Ti_W in free-standing monolayer 2H-WSe₂ under 2% biaxial tensile strain | HSE06 (remark: a lower bound, as the guest's own compounds aren't counted; not checked against measurements) | neutral defect formation energy under W-rich conditions, with μ_Ti referenced to hcp Ti -0.92 eV | neutral defect formation energy under Se-rich conditions, with μ_Ti referenced to hcp Ti -2.83 eV
I adsorbed on free-standing single-layer 2H-MoTe₂ | HSE06 (remark: not checked against measurements) | E^f[X^0] with μ_I fixed at bulk elemental I 0.55 eV
an adatom of Ni on free-standing monolayer MoS2 (2H) under 2% biaxial compression | rev-vdW-DF2 (remark: not checked against measurements) | formation enthalpy of the neutral defect with respect to fcc Ni 1.53 eV
Mg adsorbed on free-standing single-layer 2H-MoSe₂ | rev-vdW-DF2 (remark: not checked against measurements) | formation energy in the 0 charge state from hcp Mg 1.01 eV
single Ni atom adsorbed on free-standing puckered SnS monolayer | rev-vdW-DF2 (remark: the same atoms are lower as another defect; not checked against measurements) | formation enthalpy of the neutral defect with respect to fcc Ni 1.13 eV
an adatom of Cl on free-standing monolayer WS2 (2H) under 2% biaxial tension | r2SCAN+rVV10 (remark: not checked against measurements) | formation energy of the neutral defect relative to gas-phase Cl₂ 0.48 eV
free-standing hexagonal BN monolayer with one B atom replaced by Mn | r2SCAN+rVV10 (remark: depends on the cell's size; not checked against measurements) | formation energy when neutral (from α-Mn and α-B) 5.25 eV